First-principles data

According to r²SCAN on r²SCAN+rVV10 geometries, a surface Mo atom (bonded to O and 10 Mo, and to C of the adsorbate; 1.1 Å below the adsorbate-free surface's top heavy atom) beside reacted Hf(MeCp)2Me(OMe) (split into C13H17HfO (on Mo and O) and CH3 (on Mo)) on Mo(110) with half a monolayer of O adsorbed at three-fold hollows in a (2×1) pattern (areal coverage of 0.55 per square nanometer) (remark: other products may be lower) has a Bader charge of Mo (ground state) of 0.59 e and a Bader charge of Mo (with the core hole, counting its charge) of 0.13 e.
At the r2SCAN level, one additional Mo atom in a low-density amorphous SiO2 network (q = +1, mean over supercells) (remark: the glass is a bond-switching model) shows a Bader charge of Mo (at the transition state of migration) of 0.91 e, a net spin moment (at the transition state of migration) of 5 μB, a distance from Mo to its nearest atom (at the transition state of migration) of 2.38 Å and a strain energy of the glass (at the transition state of migration) of 0.35 eV.